| Compound | System | Functional | Remark | Result |
|---|---|---|---|---|
| α-cristobalite SiO2(101) surface with 4.9 single silanol groups per nm² | surface O atom (bonded to Si, and to Hf of the adsorbate; 0.3 Å below the adsorbate-free surface's top heavy atom) beside the adsorbed product of the step O-Hf(NEtMe)3* + MeNH2 → O-Hf(NHMe)(NEtMe)2* + HNEtMe (earlier: Hf(NEtMe)4 binds at O-H and loses NEtMe as HNEtMe), adsorption density 0.61 nm⁻² | HSE06 ΔSCF on r2SCAN+rVV10 geometries | its lab check passed, but had no case like this; the product may have lower forms | O 1s binding energy (referenced to the vacuum level of the adsorbate-free surface, calibrated to one measured line) 536.33 eV; oxygen 1s core-electron binding energy shift (ΔCEBE) from the same level in the substrate -1.62 eV |
| an isolated pair of neutral K and Sr atoms | lowest electronic state found, the interaction energy over the bare nuclei's repulsion | scalar-relativistic r2SCAN | not checked against measurements | screening function at r = 1.2 Å 0.00811; screening function at r = 1.3 Å 0.00625; screening function at r = 1.4 Å 0.00486; screening function at r = 1.5 Å 0.00380; screening function at r = 1.6 Å 0.00298; screening function at r = 1.8 Å 0.00185 |
| clean TiN(100) surface | (benzene)(1,3-cyclohexadiene)ruthenium adsorbed on a full inhibitor layer of acetic acid (bound by AcOH → C2H3O2* + ½ H2; 5.6 per nm²), 1.78 nm² supercell | optB88-vdW//r2SCAN+rVV10 | not checked against measurements | energy change on adsorption of the intact molecule (negative if bound) -0.69 eV |
| Al-doped tetragonal HfO2 (P42/nmc, 6.25% cation substitution, 1.56% of O sites vacant for charge compensation) with dopants sequentially filling adjacent cation planes perpendicular to the b axis of the polar phase | variable-cell relaxation to zero stress, Hf30Al2O63 supercell | r2SCAN+rVV10 | not checked against measurements | shortest pseudocubic lattice parameter 5.043 Å; middle pseudocubic lattice parameter 5.051 Å; longest edge of the pseudocubic cell 5.156 Å |